First-principles data

Crystal; Space group; Case; Functional; Remark; Result
Al3BN4; P-43m; -; GGA-PBEsol; -; "maximum phonon frequency at Γ (simulation cell) 759.2 cm^-1; formation energy referenced to the F-43m phases of BN and AlN 216.0 meV/atom"
AlGaSeS; -; ultrathin sheet; r2SCAN meta-GGA; -; "maximum phonon frequency at Γ (simulation cell) 441.9 cm^-1; alloy formation energy referenced to the corresponding Ga2SeS and Al2SeS sheets -34.71 meV/atom"
cubic Mg4Ag3Au; Im-3m, cubic; -; PBE+D4; doubtful; maximum phonon frequency at Γ (simulation cell) 316.7 cm^-1
MgSiO3; C2/m; -; rigid-ion Morse (force field); -; maximum phonon frequency at Γ (simulation cell) 983.3 cm^-1
orthorhombic AlIn2GaTe4; I222, orthorhombic; -; GGA-PBE; -; maximum phonon frequency at Γ (simulation cell) 212.6 cm^-1
tetragonal CaTiN2; I-42d, tetragonal; -; GGA-PBEsol; -; maximum phonon frequency at Γ (simulation cell) 797.4 cm^-1
ZnTe; -; -; PBE+D4; -; maximum phonon frequency at Γ (simulation cell) 183.7 cm^-1
cubic ordered Si0.5Sn0.375Ge0.125; P-43m, cubic; -; r2SCAN meta-GGA; -; "maximum phonon frequency at Γ (simulation cell) 366.6 cm^-1; formation energy referenced to the F-43m phases of SiSn and SiGe 27.31 meV/atom"
cubic ordered BeSe0.25S0.75; P-43m, cubic; -; GGA-PBE; -; "maximum phonon frequency at Γ (simulation cell) 647.5 cm^-1; formation energy referenced to the F-43m phases of BeSe and BeS 12.36 meV/atom"
orthorhombic Ti2GeO6; C222, orthorhombic; -; GGA-PBEsol; -; maximum phonon frequency at Γ (simulation cell) 994.5 cm^-1
tetragonal Pb4HfZr3O12; I4mm, tetragonal; -; SevenNet-0 (machine-learned potential); -; maximum phonon frequency at Γ (simulation cell) 751.0 cm^-1
tetragonal ordered YbSe0.5S0.5; P4/mmm, tetragonal; -; PET-OMat-S (machine-learned potential); -; "maximum phonon frequency at Γ (simulation cell) 236.1 cm^-1; formation energy referenced to the Fm-3m phases of YbSe and YbS 28.14 meV/atom"
rhombohedral YGa3O6; R3, rhombohedral; -; GGA-PBEsol; -; "maximum phonon frequency at Γ (simulation cell) 656.9 cm^-1; formation energy referenced to the R-3c phases of Y2O3 and Ga2O3 43.71 meV/atom"
tetragonal ordered Sn0.75Si0.25; P-4m2, tetragonal; -; PET-OMat-S (machine-learned potential); -; maximum phonon frequency at Γ (simulation cell) 299.5 cm^-1
Ge2SeS; -; sheet; GGA-PBE; -; "maximum phonon frequency at Γ (simulation cell) 308.9 cm^-1; alloy formation energy referenced to the corresponding GeSe and GeS sheets 4.533 meV/atom"
tetragonal TiO2; I-42d, tetragonal; -; GGA-PBEsol; -; maximum phonon frequency at Γ (simulation cell) 997.4 cm^-1
cubic ordered In0.25Al0.75As; P-43m, cubic; -; DFT-LDA; -; maximum phonon frequency at Γ (simulation cell) 369.5 cm^-1
ZrTi2Se6; -; ultrathin sheet; PET-MAD-S 1.6 (machine-learned potential); -; maximum phonon frequency at Γ (simulation cell) 296.4 cm^-1
WS2; -; ultrathin sheet; PET-OMat-S (machine-learned potential); -; maximum phonon frequency at Γ (simulation cell) 425.3 cm^-1
cubic Al3BP4; P-43m, cubic; -; GGA-PBEsol; -; "maximum phonon frequency at Γ (simulation cell) 581.2 cm^-1; formation energy referenced to the F-43m phases of BP and AlP 159.1 meV/atom"
monoclinic In2AlGaO6; Cm, monoclinic; -; MACE-MPA-0 (machine-learned potential); -; "maximum phonon frequency at Γ (simulation cell) 687.0 cm^-1; formation energy referenced to the Cm phases of InGaO3 and InAlO3 -6.314 meV/atom"
cubic ordered Cs0.75Rb0.25Cl; Pm-3m, cubic; -; GGA-PBEsol; -; "maximum phonon frequency at Γ (simulation cell) 117.0 cm^-1; formation energy referenced to the Fm-3m phases of CsCl and RbCl 7.627 meV/atom"
La4S3OTe2; C222; -; GGA-PBEsol; -; maximum phonon frequency at Γ (simulation cell) 371.7 cm^-1
tetragonal ordered Hf0.75Zr0.25O2; I-42m, tetragonal; -; GGA-PBE; -; "maximum phonon frequency at Γ (simulation cell) 691.8 cm^-1; formation energy referenced to the P42/nmc phases of HfO2 and ZrO2 0.258 meV/atom"